DFT results

compound	case	theory	remark	nuclear quadrupole coupling constant C_Q of ¹⁷O [MHz]	quadrupolar asymmetry
InGaZnO$_{4}$ (amorphous, quench rate = 270 K/ps)	O atom (bonded to 3 In; 2.25 Å from the defect) at an O vacancy (charge +2; the missing O was bonded to 3 In and 1 Ga; nearest metals In at 2.0 Å, In at 2.2 Å, Ga at 2.8 Å, In at 2.8 Å and In at 3.5 Å)	DFT-r2SCAN	such values missed their lab check; a learned potential made the glass; the structure isn't a minimum in HSE06; includes a lasting rearrangement of the glass	5.63	0.65